Calculated properties

ordered HfS1.5Se0.5 (P3m1); HSE06@PBE; calculated smallest direct gap: 2.292 eV
NaICl2 (R-3m); SCAN; calculated smallest direct gap: 2.550 eV
nitratine (NaNO3) (R-3c), (0001)-plane biaxial strain: -1%; HSE03; calculated smallest direct gap: 4.988 eV
BiTiBaNaO6 (F-43m), ε_[001] = +2%, uniaxial; HSE06; calculated smallest direct gap: 1.881 eV